{"formula": "Ga4In2Ca", "sg": "#63", "xc": "r2SCAN", "convex hull distance ΔE_hull [meV per atom]": 33}